Calculated properties

We ran HSE06 on r2SCAN geometries on an O atom (bonded to 3 Ga; 3.17 Å from the defect) at an O vacancy (charge 0; the missing O was bonded to 3 Ga; nearest metals Ga at 1.5 Å, Ga at 1.6 Å, Ga at 2.6 Å, In at 3.1 Å and Ga at 3.4 Å) in In-Ga-O in the amorphous phase (In:Ga at. ratio 1:2) (remark: such values missed their lab check; a learned potential made the glass) and found that its quadrupole coupling C_Q of ¹⁷O is 3.87 MHz.